[PBE0-D3(BJ)/SMD//B3LYP-D4] HF2⁻-mediated Si–O bond scission in the SiO2 model cluster SiF3-OSi(OH)3 in water, plus 6 explicit H2O, etchant conc. 1 M, proceeding associatively (remark: this method missed its lab check): ΔG(separated reactants → reactant complex) at 25 °C = 8.0 kJ/mol, Gibbs energy of activation Δ‡G for TS1 measured from the isolated reactants (formation of the Si-F bond, 25 °C) = 20.2 kJ/mol, Gibbs free energy of the first intermediate (adduct) relative to the separated reactants at 25 °C = -27.7 kJ/mol, Gibbs energy change from the separated reactants to transition state 2 (formation of the Si–F bond accompanied by hydrogen transfer) at 25 °C = -2.2 kJ/mol, Gibbs energy ΔG of the 2nd intermediate (addition complex) relative to the infinitely separated reactants at 25 °C = -35.4 kJ/mol, Gibbs free energy change for forming the third intermediate (adduct) from the isolated reactants at 25 °C = -37.2 kJ/mol
[ωB97M-V/C-PCM//B3LYP-D4] aqueous cleavage of the Si-O bond of Si(SiH3)3-OH (a cluster model of silicon) by OH⁻, plus 3 explicit H2O, etchant conc. 1 M, proceeding associatively (remark: this method missed its lab check): ΔG(separated reactants → reactant complex) at 25 °C = -22.3 kJ/mol, free energy of TS1 (Si–O formation with H transfer) relative to the isolated reactants at 25 °C = 31.3 kJ/mol, Gibbs free energy of the intermediate (adduct) relative to the separated reactants at 25 °C = 4.8 kJ/mol, relative free energy of TS2 at 25 °C (Si-O cleavage, separated reactants taken as zero) = 31.6 kJ/mol, Gibbs free energy of the product complex relative to the separated reactants at 25 °C = -18.9 kJ/mol